Simulation summary

compound & symmetry & system & method & result \\
\hline
monoclinic Al3N4Y & Cm & Ni at the Al position (Ni_Al), ordered compound, not a random alloy, Wyckoff site 2a, 4 × N at d_avg = 1.96 Å & r2SCAN & local moment on the Ni atom (charge -2, in its PAW sphere) 0.87 μB \\
InAl7N8 & Cm & Ni on In's site, an ordered alloy & r2SCAN & local moment on the Ni atom (charge 0, in its PAW sphere) 1.78 μB; local moment on the Ni atom (charge -1, in its PAW sphere) 1.55 μB \\